1. WNbAl10 [P312]: PBEsol volume 15.6 Å³/atom